| Crystal | Case | Functional | Remark | Result |
|---|---|---|---|---|
| gas-phase reaction MoOF4 + C6H5OH → Mo(OC6H5)(OH)F4 | second reactant: a molecular model of a phenolic hydroxyl; surface modeled: an oxidised carbon mask, or a resist | PBE0-D3(BJ)//ωB97X-D3(BJ) | not checked against measurements | reaction enthalpy at 298 K 7.5 kJ/mol |
| gas-phase reaction TeI2 + H2O → TeI(OH) + HI | - | ωB97M-V//PBE0-D3(BJ) | not checked against measurements | reaction enthalpy at 298 K 91.9 kJ/mol; Gibbs energy of reaction at 298 K and 1 bar 90 kJ/mol; Gibbs energy of reaction at 500 K and 1 bar 88 kJ/mol; Gibbs energy of reaction at 700 K and 1 bar 85 kJ/mol |